Within SevenNet-0 (machine-learned potential), KYF4 (R-3m, #166) (+3% [0001]/[1-100] shear strain) is found to have a strain energy Es of 1.137 meV per atom and a shear component of the stress tensor of 0.725 GPa.

HfTiSiGeO8 (I-4m2, #119) was studied in SevenNet-0 (machine-learned potential), where its bulk elastic modulus equals 207 GPa.

Within HSE06@PBE, B1 BaSe is found to have a calculated direct gap Eg,dir of 2.940 eV. Experiment gives BaSe (Fm-3m) a smallest direct gap of 3.66 eV (NaCl type, single crystal, 2 K, direct gap at X point).

Within DFT-PBE, SnSi3O8 (C2/m, #12) is found to have a conduction-band effective mass of 0.34 mₑ.

Mn3RhN (Pm-3m) was studied in PBE+rVV10L (remark: without LO-TO splitting), where its highest-frequency Γ mode without LO–TO splitting equals 594 cm^-1.

Within PET-MAD-S 1.6 (machine-learned potential), Cu5S4Se (R3m, #160) is found to have a lowest ω_opt(Γ) (< 0 if imaginary) of 40.79 cm^-1.

Within MACE-MPA-0 (machine-learned potential), Zr3GeO8 (P-43m, #215) is found to have a lowest ω_opt(Γ) (< 0 if imaginary) of 120.0 cm^-1.

Within DFT-PBE, NdCoHg4 (P2_1/m, #11) is found to have a formation energy from the elements of -0.07 eV atom⁻¹.

Zn2SSe (P-4m2, #115) (-0.75% isotropic strain within the (110) plane) was studied in HSE06@PBE, where its calculated bandgap energy equals 2.52 eV.

Within PBE+D3(BJ), Li2PNbS6 (R3, #146) is found to have a conduction-band effective mass of 1.36 mₑ.

Zr5HfCN5 (P3m1, #156) was studied in DFT-PBE, where its density of electronic states g(E) within roughly 0.4 eV on either side of the Fermi level equals 0.298 states/eV per atom.

Within GW (G₀W₀@LDA), SrTiO3 (P4mm, #99) (pressure: 5 GPa) is found to have a calculated bandgap energy of 3.46 eV. Measurements on SrTiO3 (Pm-3m) at ambient pressure find a band gap of 3.2 eV (298 K).

V2O5 (C2/m, #12) was studied in DFT-PBEsol, where its average distance from the V site to its 6 nearest neighbors equals 1.969 Å.

Within DFT-PBEsol, PbCuPF (P4/mmm, #123) is found to have a bulk elastic modulus of 68 GPa.

Within vdW-DF-cx, ZrSiC2 (R3m, #160) is found to have a volume per atom of 13.4 A^3/atom.

A two-dimensional crystal of TlI (+2% in-plane biaxial strain) was studied in DFT-PBEsol, where its lowest ω_opt(Γ) (< 0 if imaginary) equals 19.34 cm^-1.

Within DFT-r2SCAN, ReO3 (P6_322, #182) (+3% isotropic strain within the (0001) plane) (remark: without LO-TO splitting) is found to have a highest-frequency Γ mode without LO–TO splitting of 878 cm^-1.

Within WC, a two-dimensional crystal of Sn4S5Se3 (+2.4% in-plane biaxial strain) is found to have a calculated bandgap energy of 1.01 eV.

Within DFT-PBE, SiGe (P-6m2, #187) (pressure: 1 GPa) is found to have a ΔV/V of -1.286 %.

Within DFT (LDA), Co2IrNiAs2 (P-62m) is found to have a maximum atom-resolved spin moment of 0.459 μB.

Within MACE-MPA-0 (machine-learned potential), Ga8P3NAs4 (R3m, #160) (-0.75% isotropic strain within the (0001) plane) is found to have a volume per atom of 20.7 A^3/atom.

Within PET-OMat-S (machine-learned potential), ScGaO3 (C2/m, #12) (+2.25% [001]/[010] shear strain) is found to have a strain energy Es of 1.096 meV per atom and a shear component of the stress tensor of 1.251 GPa.

Within PBE+D3(BJ), WMoSSe3 (P3m1, #156) (-0.75% isotropic strain within the (0001) plane) is found to have a calculated direct gap Eg,dir of 1.587 eV.

Ba2LaNbO6 (Amm2) was studied in DFT-PBE, where its formation energy from the elements equals -2.95 eV atom⁻¹.